DFT results

formula  space group  system  theory  remark  result
uncovered Al(111) surface  -  reaction AlMe2(OiPr) → AlMe(OiPr)* + Me* (dissociative adsorption), 1.10 nm² slab cell  rev-vdW-DF2//r2SCAN+rVV10  not checked against measurements  reactant adsorption energy (negative if bound) -1.52 eV; overall reaction energy, from the separated reactants to the product -1.06 eV; ΔE_rxn from the separated reactants to the product, at the most favourable site found -1.26 eV
non-crystalline In–Ga–Zn oxide with [In]:[Ga]:[Zn] = 5:1:3  -  O atom (bonded to 3 In; to 3 In and 1 Zn without the defect; 1.77 Å from the defect) at an O vacancy (charge +2; the missing O was bonded to 3 In and 1 Zn; nearest metals Zn at 2.1 Å, In at 2.5 Å, In at 2.6 Å, In at 2.8 Å and Zn at 3.1 Å)  r2SCAN meta-GGA  such values missed their lab check; a learned potential made the glass; includes a lasting rearrangement of the glass  nuclear quadrupole coupling constant C_Q of ¹⁷O 4.86 MHz; quadrupolar asymmetry 0.04
zinc blende ZnSe  F-43m  nearest-neighbor In_Zn–H_i pair, 0 charge state, C_3v configuration  r2SCAN meta-GGA  -  length of the H–In bond at the defect center in a supercell of 64 lattice sites with single-k-point sampling 1.802 Å; net μ_spin 0 μB
H-terminated Si(110) (one H per surface Si) after addition of 3.2 HCl per nm²  -  recoil ejection of SiHCl2 from the surface, 5.125 eV of recoil energy imparted along the outward normal to the entire SiHCl2 moiety, attached via 1 Si–Si bond with its Si lying 1.43 Å beneath the topmost atom, 1.25 nm² simulation cell, 0 K, single run  r2SCAN molecular dynamics  -  rise in potential energy 18.39 fs into the simulation 0.60 eV; rise in potential energy 35.99 fs into the simulation 1.21 eV; rise in potential energy 55.79 fs into the simulation 1.92 eV; rise in potential energy 82.19 fs into the simulation 3.01 eV; rise in potential energy 117.39 fs into the simulation 3.79 eV
a-HfO2 (6.7 OH/nm²)  -  O atom (in C6H17HfN2O; bonded to H and Hf; donating an H bond to O) of the adsorbed product of the step O-Hf(NEtMe)3* + H2O → O-Hf(NEtMe)2(OH)* + HNEtMe (earlier: Hf(NEtMe)4 binds at O-H and loses NEtMe as HNEtMe), adsorption density 0.84 nm⁻²  PBEsol ΔSCF on r2SCAN+rVV10 geometries  its lab check passed, but had no case like this; one small patch, and a learned potential made the glass; the product may have lower forms  O 1s core ionization energy (relative to the vacuum level of the surface with no adsorbate, calibrated using one experimental peak) 535.23 eV; O 1s BE shift from the substrate signal 0.72 eV
MoSSe/MoSSe bilayer whose lower layer has its S side up and upper layer its S side down (Se-Mo-S then S-Mo-Se from the bottom), stacked midway between AbA BcB and AbA CaC  -  compressed along the stacking direction at 4 GPa, stacking written bottom first, anions in caps  r2SCAN+rVV10  not checked against measurements  total energy (enthalpy under pressure) referenced to AbA BcB stacking 38.12 meV per unit cell; vertical separation between the closest atomic planes of neighboring layers 2.828 Å
single O atom adsorbed on clean InP(110)  -  -  transition-state theory on HSE06//r2SCAN+rVV10 with r2SCAN+rVV10's prefactor  the same calculation in r2SCAN+rVV10 missed its lab check on barriers  Γ_hop per path in the second easiest direction at 25 °C 1.2e-29 s⁻¹; Γ_hop per path in the second easiest direction at 100 °C 2.8e-21 s⁻¹; Γ_hop per path in the second easiest direction at 250 °C 1e-11 s⁻¹; Γ_hop per path in the second easiest direction at 400 °C 2e-06 s⁻¹
bare Ir(111)  -  surface Ir atom (bonded to 9 Ir, and to C and Co of the adsorbate; 0.1 Å above the adsorbate-free surface's top heavy atom; one of 3 alike) beside intact adsorbed dicobalt hexacarbonyl tert-butylacetylene, coverage 0.63 per nm²  PBEsol ΔSCF on r2SCAN+rVV10 geometries  its lab check passed, but had no case like this; partly dissociated, with a bond stretched by over 18%; at best metastable, as a reacted form is lower  Ir 4f7/2 BE (vs. EF, one-point calibration to experiment) 60.69 eV; Ir 4f7/2 BE shift from the substrate signal -0.12 eV
the reactant complex of the gas-phase protolysis Al(CH3)2Cl + CH3SH → Al(CH3S)(CH3)Cl + CH4  -  singlet  PW6B95-D3(BJ)//ωB97X-D3(BJ)  not checked against measurements  enthalpy relative to the separated reactants at 298 K -70.2 kJ mol⁻¹
wet-etch cleavage of the Sn–O linkage of Sn(OH)3–OZn(OH)(H2O)2 by HF2⁻ in water, a cluster model of an oxide of In, Ga, Zn or Sn such as IGZO or ITO  -  explicit solvation by 3 further H2O, 1 mol dm⁻³ etchant, mechanism in which the metal first coordinates the new ligand  ωB97M-V/SMD//B3LYP-D4  this method missed its lab check; includes the metal's uptake of water; the metal may hold too few waters; forms with a further bridge, which can be much lower, were left out  G(reactant complex) − G(separated reactants) at 25 °C -101.1 kJ mol⁻¹; ΔG of TS1 for Sn-F bond formation at 25 °C with respect to the separate reactants -70.6 kJ mol⁻¹
the aqueous oxidation of the Ge-Ge bond of Ge(OGeH3)2(GeH3)-GeH3 (a cluster model of germanium under its native oxide) by peracetic acid  -  3 further explicit waters, etchant at 1 mol/L, multistep oxidation  ωB97M-V/SMD//B3LYP-D4  this method missed its lab check; probably too high, as this functional overestimates saddles with a long O-O bond; ωB97M-V's barriers for Ge and SiGe are far above those from measured etch rates  ΔG‡ at 25 °C (maximum rise in G from the reactants or any prior minimum) 97.4 kJ mol⁻¹; log10 of the pseudo-first-order Eyring rate constant per bond in s⁻¹ at 25 °C and 1 mol/L etchant -4.3; log k2 (Eyring, per bond, k2 in M⁻¹ s⁻¹, 25 °C, infinite dilution) -4.3
polar Pca2₁ phase of ZrO2 with 12.5 cat.% Ce  -  film orientation (001), biaxial strain 0%, one Zr28Ce4O64 SQS, switching path: uniform, via tetragonal  r2SCAN+rVV10  not checked against measurements  polarization reversal barrier 25.6 meV per formula unit; energy difference between the reversed and initial states at fixed dopant positions 3.0 meV per formula unit; half the switched polarization along c 47.6 μC/cm2